Computed values

GGA-PBEsol run on Nb4Mo5 (space group P-3m1), Ti substituting for Nb (next to 8 Mo and 6 Nb), 1 in 16 finished: DOS near E_F (about ±0.4 eV) = 0.591 states/eV per atom
HSE12s run on trigonal Ti2W (space group P-3m1), Nb incorporated on the Ti sublattice, 1 of 36 replaced (remark: doubtful: the cells may differ in a second way, such as a distortion that only some of them made, so their differences needn't come from the stated change) finished: DOS near E_F (about ±0.4 eV) = 1.052 states/eV per atom